First-principles data

Formula & Symmetry & Functional & Calculated smallest direct gap [eV] \\
\hline
cesium hexachlorotantalate(V) & #216 & RS-DDH & 6.007 \\